Computed values

Formula; Case; Functional; Remark; Result
amorphous HfO2 with 6.7 OH per nm²; "reaction C4H11O3Si* + H2O → Si(nBu)(OH)3 + OH* at a full inhibitor layer of butyltrihydroxysilane (bound by Si(nBu)(OH)3 + OH* → SiC4H11O3* + H2O; 4.2 per nm²), 1.19 nm² cell"; r2SCAN+rVV10; "one patch of a glass that a learned potential made; the reference surface relaxed to a lower form"; "Bader charge of the reacting Hf atom at the transition state 2.76 e; Bader charge of the reacting H atom at the transition state 0.65 e"
a-Al2O3 with an OH site density of 7.2 sites/nm²; "reaction MoCl5 → MoCl4* + Cl* at a full inhibitor layer of FC6H4NH2 (bound by FC6H4NH2 + OH* → C6H5NF* + H2O; 3.6 per nm²), less one molecule per cell,, surface cell area 1.11 nm²"; r2SCAN+rVV10; "not checked against measurements; an unconfirmed saddle; one patch of a glass that a learned potential made; the slab has a lower form"; "transition-state energy (relative to the separated reactants) -0.71 eV; activation barrier (from the adsorbed state) 0.84 eV; shift of the transition-state energy by the inhibitor (inhibited less uninhibited surface, each at its best site) 1.05 eV"
a-SiO2 with an OH site density of 4.1 sites/nm²; "reaction Mo(CO)6 → Mo(CO)5* + CO at a full inhibitor layer of octylphosphonic acid (bound by OctPO3H2 + OH* → PC8H18O3* + H2O; 4.1 per nm²), less one molecule per cell,, 1.45 nm² surface unit cell, gas-phase pressure of 10 Pa"; transition-state theory on HSE06-D3(BJ)//r2SCAN+rVV10; "not checked against measurements; an unconfirmed saddle; one patch of a glass that a learned potential made; the reference layer relaxed to a lower form; the separated products may be too high; the slab has a lower form; with estimated vibrations"; "log10 of the net rate per site in s⁻¹, ignoring competing reactions (150 °C) -19.8; log10 of the net rate per site in s⁻¹, ignoring competing reactions (250 °C) -16.1; log10 of the net rate per site in s⁻¹, ignoring competing reactions (350 °C) -13.6"
Si(100)-2×1 fully covered by H–Si–Si–OH dimers with the same orientation along the row; reaction Si-H* + Hf(NEtMe)4 → Si-Hf(NEtMe)3* + HNEtMe (Hf(NEtMe)4 = tetrakis(ethylmethylamido)hafnium), 1.18 nm² surface unit cell, gas-phase pressure of 10 Pa; transition-state theory on r2SCAN+rVV10; "this method missed its lab check on sticking probabilities; crowded by its periodic images; with estimated vibrations"; "log10 of the prefactor of the reaction from the adsorbed state in s⁻¹ (250 °C) 13.1; log10 of the rate constant of the reaction from the adsorbed state in s⁻¹ (250 °C) 3.4"
clean TiN(100); "reaction Si2Cl6 → Si(SiCl3)Cl2* + Cl* at a full inhibitor layer of butanethiol (bound by BuSH → C4H9S* + ½ H2; 5.6 per nm²), 1.78 nm² surface unit cell, gas-phase pressure of 10 Pa"; transition-state theory on optB88-vdW//r2SCAN+rVV10; "not checked against measurements; from a constrained structure, not a true saddle; the final products' energy is unknown; the reference layer relaxed to a lower form; with estimated vibrations"; "log10 of the net rate per site in s⁻¹, ignoring competing reactions (250 °C) -31.3; log10 of the net rate per site in s⁻¹, ignoring competing reactions (400 °C) -24.6; log10 of the net rate per site in s⁻¹, ignoring competing reactions (550 °C) -20.3"
a-MoO3 surface (4.1 OH nm⁻²) representing the native oxide of molybdenum; "reaction [C5H4N]H* + HfCl4 → [C5H4N]HfCl3* + HCl at a full inhibitor layer of pyridine (bound by pyridine → C5H4N* + H*; 2.0 per nm²), less one molecule per cell,, surface cell area 1.46 nm²"; r2SCAN+rVV10; "not checked against measurements; a structure isn't fully relaxed; its electronic state is in doubt; one patch of a glass that a learned potential made"; reaction energy (from the separated reactants to the separated products) 0.37 eV
bare Ru(0001); "reaction Ru(tmm)(CO)3 → C7H5O3Ru* + H* (by C-H scission; Ru(tmm)(CO)3 = tricarbonyl(trimethylenemethane)ruthenium) at a full inhibitor layer of FC6H4NH2 (bound by FC6H4NH2 → C6H5NF* + ½ H2; 2.5 per nm²), less one molecule per cell,, 1.57 nm² cell, gas at 10 Pa"; transition-state theory on optB88-vdW//r2SCAN+rVV10; "not checked against measurements; from a constrained structure, not a true saddle; the rate leaves out the wait in a deeper state, so may be far too fast; the top may be a constrained point on the way into the layer; with estimated vibrations"; log10 of the rate constant of the reaction from the adsorbed state in s⁻¹ (250 °C) 9.3
bare W(110) slab; "reaction Mo(C6H6)2 → Mo(C6H6)* + C6H6* at a full inhibitor layer of butanethiol (bound by BuSH → C4H9S* + ½ H2; 6.1 per nm²), surface cell area 1.48 nm²"; r2SCAN+rVV10; "not checked against measurements; from a constrained structure, not a true saddle; the inhibitors move aside, over an unknown barrier"; activation barrier (from the adsorbed state) 8.61 eV
bare Cu(100) slab; "reaction Ru(EtCp)2 → C14H17Ru* + H* (by C-H scission; Ru(EtCp)2 = bis(ethylcyclopentadienyl)ruthenium) at a full inhibitor layer of butanethiol (bound by BuSH → C4H9S* + ½ H2; 5.9 per nm²), less one molecule per cell,, 1.01 nm² surface unit cell, gas-phase pressure of 10 Pa"; transition-state theory on optB88-vdW//r2SCAN+rVV10; "not checked against measurements; a higher saddle may lie on the way; a surface atom is drawn up, over an unknown barrier; assumes that the H is carried off; crowded by its periodic images; the reference layer relaxed to a lower form; with estimated vibrations"; "log10 of the net rate per site in s⁻¹, ignoring competing reactions (150 °C) -16.6; log10 of the net rate per site in s⁻¹, ignoring competing reactions (250 °C) -13.6; log10 of the net rate per site in s⁻¹, ignoring competing reactions (350 °C) -11.5"
(2×1)-O/Mo(110) with 1/2 ML of O at 3-fold sites; "reaction Ru(tmm)(CO)3 → C7H5O3Ru* + H* (by C-H scission, on the surface's metal atoms; Ru(tmm)(CO)3 = tricarbonyl(trimethylenemethane)ruthenium), surface cell area 1.12 nm²"; optB88-vdW//r2SCAN+rVV10; "r2SCAN+rVV10 missed its lab check on barriers; a lower, reacted state exists; the saddle may be that of another motion"; activation barrier (from the adsorbed state) 0.80 eV